Simulation summary

1. CaZr₄Zn₅ (No. 123), (1 1 0) surface plane, 4.7-Å-thick slab: PBEsol density of states within about 0.2 eV of the Fermi level 1.054 states/eV per atom
2. Al3P2Sb (Imm2), (100) surface, 12.1 Å film: HSE06 computed band gap 1.67 eV
3. AlPtNi12Cu2 (I4/mmm): HISS density of states within about 0.4 eV of the Fermi level 0.211 states/eV per atom, spin polarisation near the Fermi level 0.45 %, largest spin moment on one atom 1.023 μB
4. Ga₄N₃P (No. 160), (112̄0) surface plane, 8.3-Å-thick slab: r2SCAN+SOC ionization potential 5.00 eV
5. CaPt₂Ga₂ (No. 129), Ga_Ca⁰ defect, 30-atom supercell: r2SCAN mean outward shift of the defect site's first shell of neighbours -0.007 Å, largest shift of a host atom 0.268 Å
6. Zr₂CoNiGe₂ (No. 26): HISS volume 15.2 Å³ per atom
7. LiAl₃Cu₁₂ (No. 229): PBEsol volume 11.9 Å³ per atom
8. Ti₆In₂N (No. 123), Pb_In defect, 1 out of 8: vdW-DF-cx density of states within about 0.4 eV of the Fermi level 1.203 states/eV per atom
9. YNi₆Ge₆ (No. 162), Va_Ge⁰ defect (site 1 of 3), 39-atom supercell: BEEF-vdW density of states within about 0.4 eV of the Fermi level 0.580 states/eV per atom
10. Ga₄PSb₃ (No. 160), Sn_Ga defect (site 1 of 4), 1 out of 16: PBEsol substitution energy 0.87 eV
11. Pb₄Se₃Te (No. 123), (1 1 0) surface plane, 9.3-Å-thick slab: HSE06 ionization potential 4.71 eV
12. SrAuP (No. 71), (1 0 0) surface plane, 6.4-Å-thick slab: r2SCAN density of states within about 0.2 eV of the Fermi level 0.297 states/eV per atom
13. Mn₂Co₃Si (No. 65), (0 1 0) surface plane, 11.9-Å-thick slab: HSE06 computed band gap 0.00 eV
14. Zr2Ag (I4/mmm), Pb substituting for Ag, 1 in 9: r2SCAN substitution energy -0.16 eV
15. Ta₄IrCo (No. 124), (1 0 1) surface plane, 7.8-Å-thick slab: HSE06 (remark: doubtful: it includes the strain energy of another functional's geometry) surface energy 2.86 J/m²
16. diiron silicide (No. 123): vdW-DF2 computed band gap 0.00 eV